PET-MAD-S 1.6 (machine-learned potential) run on orthorhombic GaBP₂ in Pmc2₁, #26 finished: incompressibility = 115 GPa
MACE-MPA-0 (machine-learned potential) run on rhombohedral potassium zinc phosphide K₄ZnP₂ in R3̄m, #166 finished: heat of formation = -0.4 eV/atom
PBE run on HfTiN2 in P4/mmm, neutral N vacancy (next to 4 Hf and 2 Ti), 32-atom cell finished: mean radial shift ⟨Δr⟩ of the defect's first neighbours (negative if inward) = 0.032 Å, maximum change in position of a host atom = 0.046 Å
PBEsol run on (100) B19 WIr surface, 8.9 Å thick film finished: work function = 5.1 eV
optB88-vdW run on Hf3C2N in I4/mmm, neutral C vacancy, 30-atom cell, from the pure elements (remark: doubtful: it includes the strain energy of another functional's geometry) finished: formation energy E_f = 2.0 eV
LAK run on trigonal Ti-Ni-Al compound TiNi₂Al₃ in P3̄m1, #164 finished: density of states within about 0.4 eV of the Fermi energy = 0.715 states/eV per atom
LDA run on monoclinic ordered Ge₁.₂₅Si₀.₇₅C in Pm, #6 finished: density of states within about 0.4 eV of the Fermi energy = 0.062 states/eV per atom
LAK run on trigonal Ge₃Si₂C in P3m1, #156, Al atom occupying a Si lattice site (next to 4 Ge), site fraction 1/8 (remark: doubtful: it includes the strain energy of another functional's geometry) finished: substitution energy E_sub = 0.5 eV
GFN1-xTB (tight binding) run on monoclinic aluminum indium gallium nitride AlInGa₄N₆ in Cm, #8 finished: incompressibility = 95 GPa
MACE-MPA-0 (machine-learned potential) run on tetragonal ordered Al₀.₂Sc₀.₈N in I4/m, #87, O atom occupying a N lattice site (next to 2 Al and 4 Sc), site fraction 1/15 finished: substitution energy E_sub = -3.5 eV
r²SCAN+rVV10 run on hexagonal niobium tungsten selenide NbW₃Se₈ in P6̄m2, #187, S atom occupying a Se lattice site (site 2 of 4), site fraction 1/24 finished: lattice parameter a = 3.333 Å, unit-cell parameter c = 26.09 Å, avg. dopant–NN distance (3 neighbors) = 2.416 Å, ΔV_atom/V_atom = -0.484 %
PBEsol run on LiGaSSe in Pmn21, As substituting for Se, 12.5% As (remark: doubtful) finished: total spin moment ms of the cell = 1 μB